bare Ru(0001), bis(cyclopentadienyl)ruthenium adsorbed on a full inhibitor layer of bis(dimethylamino)dimethylsilane (bound by SiMe2(NMe2)2 → SiC6H17N2* + ½ H2; 1.9 per nm²), 1.57 nm² cell
functional: transition-state theory on rev-vdW-DF2//r2SCAN+rVV10
remark: not checked against measurements; with estimated vibrations
Arrhenius activation energy of molecular desorption (250 °C): 0.55 eV
log10 of the rate constant of molecular desorption in s⁻¹ (150 °C): 9.7
log10 of the rate constant of molecular desorption in s⁻¹ (250 °C): 11.0
log10 of the rate constant of molecular desorption in s⁻¹ (350 °C): 11.9